{"compound": "Si3H8* → SiH3SiH2SiH2* + H* on the Si-terminated NiSi2(111) surface with 5.2 CH2CHCH2/nm² preadsorbed", "system": "surface cell area 1.15 nm²", "method": "harmonic transition-state theory on RPBE//rev-vdW-DF2", "remark": "the surface itself rearranges; the layer has a lower arrangement that the search missed; the search may have missed a lower arrangement of the layer; the barrier may be too low, as DFT didn't follow the whole path", "log10 of the reverse reaction rate per site in s⁻¹ at unit coverages and 300 °C": -8.1}
{"compound": "the reaction MoBr4* + Si* → MoBr3* + SiBr* on Si-terminated Mo5Si3(110)", "method": "harmonic transition-state theory on RPBE//rev-vdW-DF2", "remark": "only an estimate, as no saddle converged", "log10 of the reverse reaction rate per site in s⁻¹ at unit coverages and 300 °C": -2.8}
{"compound": "the reaction SiH4* + F* → SiH3* + HF* on Ir(211) precovered with 12.8 F per nm²", "system": "1.09 nm² cell", "method": "harmonic transition-state theory on optB88-vdW//rev-vdW-DF2", "remark": "the same calculation in rev-vdW-DF2 missed its lab check on clean surfaces' barriers; the layer rearranges into a higher form than its reference, and a lower one may exist; an adsorbed state may be short-lived; a pose with a barely broken bond is lower; the products may have a lower form, or attract", "log10 of the reverse reaction rate per site in s⁻¹ at unit coverages and 300 °C": -1.2}
{"compound": "reaction cyclo[C(CH3)(NCH3)N(CH3)Si]* → SiC(CH3)(NCH3)2* on Ni/Si-terminated NiSi(010) (axes b < a < c)", "method": "harmonic transition-state theory on optB88-vdW//rev-vdW-DF2", "remark": "the same calculation in rev-vdW-DF2 missed its lab check on barriers; the surface itself rearranges; a pose that displaces a surface atom is lower; the barrier may be far too high, as the path may not begin at the reactant's lowest pose", "log10(k_−1/s⁻¹), reverse step, T = 300 °C": 8.7}
{"compound": "reaction Rh(hfac)(CO)2* → Rh(CO)2* + hfac* on Rh(111) precovered with 2.5 I per nm²", "system": "1.57 nm² cell, hfac: hexafluoroacetylacetonate", "method": "harmonic transition-state theory on rev-vdW-DF2", "remark": "this method missed its lab check on clean surfaces' barriers; a ligand is bound by another atom than usual; the barrier may be too high, as the path starts above the reactants' lowest state", "log10 of the reverse reaction rate per site in s⁻¹ at unit coverages and 300 °C": 3.8}
{"compound": "HCOOH(a) → HCOO(a) + H(a) on the Mo(321) surface with a preadsorbed chlorine density of 7.2 atoms/nm²", "system": "surface cell area 1.11 nm²", "method": "harmonic transition-state theory on rev-vdW-DF2", "remark": "this method missed its lab check on clean surfaces' barriers", "log10 of the reverse reaction rate per site in s⁻¹ at unit coverages and 300 °C": 3.8}
{"compound": "elementary step RuCl2(CO)3* + Zn* → RuCl(CO)3* + ZnCl* on Ru(0001)", "method": "harmonic transition-state theory on r2SCAN+rVV10//rev-vdW-DF2", "remark": "the same calculation in rev-vdW-DF2 missed its lab check on barriers; a ligand is bound by another atom than usual; only an estimate, as no saddle converged", "log10 of the reverse reaction rate per site in s⁻¹ at unit coverages and 300 °C": 5.9}
{"compound": "reaction TiCpCl3* + SiH3* → TiCpCl2* + SiH3Cl* on Si/Ti-terminated Ti5Si3(0001)", "method": "harmonic transition-state theory on r2SCAN+rVV10//rev-vdW-DF2", "remark": "the same calculation in rev-vdW-DF2 missed its lab check on barriers; run without spin, with rev-vdW-DF2's change with spin added; the program warned about an electronic state; an adsorbate's ring lies on the surface, and has nearly left its metal", "log10 of the reverse reaction rate per site in s⁻¹ at unit coverages and 300 °C": -17.3}
{"compound": "reaction TiCp(NH)Cl3* → TiCpCl3* + NH* on N/Ti-terminated TiN(100)", "method": "harmonic transition-state theory on optB88-vdW//rev-vdW-DF2", "remark": "the same calculation in rev-vdW-DF2 missed its lab check on barriers; an adsorbed state has a lower form, perhaps behind a barrier", "log10 of the reverse reaction rate per site in s⁻¹ at unit coverages and 300 °C": 7.1}
{"compound": "the reaction SiH3CH3* → SiH2CH3* + H* on Co/Si-terminated CoSi(100) precovered with 6.8 CH3 per nm²", "system": "1.17 nm² cell", "method": "harmonic transition-state theory on RPBE//rev-vdW-DF2", "remark": "the layer rearranges into a higher form than its reference, and a lower one may exist", "log10 of the reverse reaction rate per site in s⁻¹ at unit coverages and 300 °C": 10.5}
{"compound": "reaction Al(N(CH3)2)2(Cp)* → Al(N(CH3)2)(Cp)* + N(CH3)2* on Al/Cu-terminated θ-CuAl2(101)", "method": "harmonic transition-state theory on RPBE//rev-vdW-DF2", "log10 of the reverse reaction rate per site in s⁻¹ at unit coverages and 300 °C": 5.3, "log10 of the reaction probability per gas-surface collision at 300 °C": -6.2}
{"compound": "Al(C2H5)3Cl(ads) → Al(C2H5)2Cl(ads) + C2H5(ads) on mixed-terminated (Al/Ru) RuAl(110)", "method": "harmonic transition-state theory on r2SCAN+rVV10//rev-vdW-DF2", "remark": "the same calculation in rev-vdW-DF2 missed its lab check on barriers; the slab's lower magnetic state isn't used", "log10 of the reverse reaction rate per site in s⁻¹ at unit coverages and 300 °C": -5.1}
{"compound": "SiH2Cl2* → SiH2Cl* + Cl* on Br-precovered, Si-terminated NbSi2(10-12) (6.5 Br/nm²)", "system": "surface cell area 1.53 nm²", "method": "harmonic transition-state theory on rev-vdW-DF2", "remark": "this method missed its lab check on clean surfaces' barriers; the surface itself rearranges; the layer rearranges into a higher form than its reference, and a lower one may exist; only an estimate, as no saddle converged", "log10 of the reverse reaction rate per site in s⁻¹ at unit coverages and 300 °C": 5.7, "log10 of the reactive sticking coefficient at 300 °C, neglecting site blocking by the layer": -11.9}
{"compound": "the reaction AlH(CH3)2* → Al(CH3)2* + H* on Al-terminated γ-TiAl(110) precovered with 8.8 Cl per nm²", "system": "1.37 nm² cell", "method": "harmonic transition-state theory on RPBE//rev-vdW-DF2", "remark": "the surface itself rearranges; the layer rearranges into a lower form than its reference; an adsorbed state may be short-lived; the layer has a lower arrangement that the search missed; counts from the reactant's rearranged layer; the top may be too high, as its layer is in a higher form than the reactant's; the search may have missed a lower arrangement of the layer; may include a further rebuilding of the surface; the layer is metastable", "log10 of the reverse reaction rate per site in s⁻¹ at unit coverages and 300 °C": 7.2}
{"compound": "AlH(CH3)2* → Al(CH3)2* + H* on F-precovered Al/Ir-terminated IrAl(110) (9.8 F/nm²)", "system": "surface cell area 1.02 nm²", "method": "harmonic transition-state theory on rev-vdW-DF2", "remark": "this method missed its lab check on clean surfaces' barriers; the surface itself rearranges; an adsorbed state may be short-lived; the layer has a lower arrangement that the search missed; the saddle has no imaginary mode on a rigid slab; the layer rearranges into a higher form than its reference, and a lower one may exist; the search may have missed a lower arrangement of the layer; may include a further rebuilding of the surface", "log10 of the reverse reaction rate per site in s⁻¹ at unit coverages and 300 °C": 9.1}
{"compound": "reaction Si3H8* + Cl* → SiH3SiH2SiH2* + HCl* on Si-terminated PtSi(011) (axes b < a < c) precovered with 6.3 Cl per nm²", "system": "surface cell area 1.58 nm²", "method": "harmonic transition-state theory on rev-vdW-DF2", "remark": "this method missed its lab check on clean surfaces' barriers", "log10 of the reverse reaction rate per site in s⁻¹ at unit coverages and 300 °C": 0.2}
{"compound": "reaction SiH2I2* → SiHI2* + H* on Si-terminated IrSi(011) (axes b < a < c) precovered with 2.5 CH2CHCH2 per nm²", "system": "surface cell area 1.57 nm²", "method": "harmonic transition-state theory on RPBE//rev-vdW-DF2", "remark": "the layer rearranges into a higher form than its reference, and a lower one may exist", "log10 of the reverse reaction rate per site in s⁻¹ at unit coverages and 300 °C": -4.6}
{"compound": "reaction Si2H6(a) → SiH3SiH2(a) + H(a) on RhSi(011) in the MnP structure with Si termination (axes b < a < c)", "method": "harmonic transition-state theory on r2SCAN+rVV10//rev-vdW-DF2", "remark": "the same calculation in rev-vdW-DF2 missed its lab check on barriers; an adsorbate has partly split; further bonds break past the saddle", "log10 of the reverse reaction rate per site in s⁻¹ at unit coverages and 300 °C": 3.3}
{"compound": "the reaction SiH3I* → SiH3* + I* on Si-terminated HfSi(210) (axes b < c < a)", "method": "harmonic transition-state theory on rev-vdW-DF2", "remark": "this method missed its lab check on barriers; it probably has a faster way to split; no saddle was found on the path", "log10 of the reverse reaction rate per site in s⁻¹ at unit coverages and 300 °C": 11.4, "log10 of the reaction probability per gas-surface collision at 300 °C": 0.0}
{"compound": "formation of cyclo[CH(SiI)CHCHCHCH]* and I* from cyclo[CH(SiI2)CHCHCHCH]* on the CoSi2(110) facet with Co/Si termination", "method": "harmonic transition-state theory on RPBE//rev-vdW-DF2", "remark": "no saddle, as the path falls straight to the products", "log10 of the reverse reaction rate per site in s⁻¹ at unit coverages and 300 °C": 10.4}
{"compound": "elementary step CH3CH(C)NCHCNC(CH2)CH2* + O* → CH3CH(C)NCHCNC(CH)CH2* + OH* on Ni(111)", "method": "harmonic transition-state theory on RPBE//rev-vdW-DF2", "log10 of the reverse reaction rate per site in s⁻¹ at unit coverages and 300 °C": 4.7}
{"compound": "splitting of Zn(C2H5)2* into co-products Zn(C2H5)* and C2H5* on the (0001) face of cobalt", "method": "harmonic transition-state theory on rev-vdW-DF2", "remark": "this method missed its lab check on barriers; it probably has a faster way to split; no saddle, as the path falls straight to the products; a reactant or product has no intact minimum", "log10 of the reverse reaction rate per site in s⁻¹ at unit coverages and 300 °C": 2.1}
{"compound": "the reaction WCl5* + Si* → WCl4* + SiCl* on Si-terminated tetragonal WSi2(112) precovered with 14.5 Si per nm²", "system": "1.24 nm² cell", "method": "harmonic transition-state theory on rev-vdW-DF2", "remark": "this method missed its lab check on clean surfaces' barriers; the surface itself rearranges; an adsorbed state may be short-lived; the layer rearranges into a lower form than its reference; the barrier may be too high, as the path starts above the reactants' lowest state; the search may have missed a lower arrangement of the layer; the path may rise further; only an estimate, as no saddle converged; further bonds break past the saddle", "log10 of the reverse reaction rate per site in s⁻¹ at unit coverages and 300 °C": -8.0}
{"compound": "reaction cyclo[CCCHCHCH]* → CHCHCHCC* on Al/Cu-terminated η2-CuAl(001) (axes b < c < a)", "method": "harmonic transition-state theory on rev-vdW-DF2", "remark": "this method missed its lab check on barriers; the surface itself rearranges", "log10(k_−1/s⁻¹), reverse step, T = 300 °C": 8.5}
{"compound": "reaction I2* → 2 I* on N-terminated ε-TaN(10-11)", "method": "harmonic transition-state theory on optB88-vdW//rev-vdW-DF2", "remark": "the same calculation in rev-vdW-DF2 missed its lab check on barriers; no saddle, as the path falls straight to the products; a reactant or product has no intact minimum", "log10 of the reverse reaction rate per site in s⁻¹ at unit coverages and 300 °C": -25.6}
{"compound": "scission of Si3H8* into SiH3SiH2* and SiH3* on Si-terminated MoSi2 (112) in its tetragonal form, precovered with 6.5 Br atoms per nm²", "system": "surface cell area 1.24 nm²", "method": "harmonic transition-state theory on optB88-vdW//rev-vdW-DF2", "remark": "the same calculation in rev-vdW-DF2 missed its lab check on clean surfaces' barriers; the surface itself rearranges; the layer rearranges into a higher form than its reference, and a lower one may exist; the layer has a lower arrangement that the search missed; the barrier may be too high, as the path starts above the reactants' lowest state", "log10 of the reverse reaction rate per site in s⁻¹ at unit coverages and 300 °C": -3.5}
{"compound": "the reaction SiH3Cl* → SiH3* + Cl* on Ni-terminated δ-Ni2Si(100) (axes b < a < c) precovered with 5.7 Cl per nm²", "system": "1.05 nm² cell", "method": "harmonic transition-state theory on rev-vdW-DF2", "remark": "this method missed its lab check on clean surfaces' barriers; the barrier may be too high, as the path starts above the reactants' lowest state", "log10 of the reverse reaction rate per site in s⁻¹ at unit coverages and 300 °C": 8.6, "log10 of the reactive sticking coefficient at 300 °C, neglecting site blocking by the layer": 0.0}
{"compound": "reaction HfCp2(NH)* → HfCp(NH)* + (Cp)* on Hf/N-terminated HfN(100)", "method": "harmonic transition-state theory on rev-vdW-DF2", "remark": "this method missed its lab check on barriers", "log10 of the reverse reaction rate per site in s⁻¹ at unit coverages and 300 °C": 8.2}
{"compound": "the reaction SiH3N(CH3)2* → N(CH3)2* + SiH3* on Ru/Si-terminated CsCl-type RuSi(110) precovered with 14.4 Si per nm²", "system": "0.97 nm² cell", "method": "harmonic transition-state theory on RPBE//rev-vdW-DF2", "remark": "the surface itself rearranges", "log10 of the reverse reaction rate per site in s⁻¹ at unit coverages and 300 °C": -2.5}